Simulation summary

1. clean InAs (111)B substrate with the (2×2) surface structure, reaction Ga(C2H5)3(g) → Ga(C2H5)2* + C2H5* (dissociative adsorption) at two atoms of one trimer (bare As and bare As), surface cell area 1.92 nm²: r²SCAN+rVV10 Ga-As distance at the transition state (a bond that the reaction forms) 2.61 Å, C-As distance at the transition state (a bond that the reaction forms) 2.38 Å, Ga-C distance at the transition state (a bond that the reaction breaks) 2.32 Å, lower bound on the transition state's imaginary frequency 136 cm-1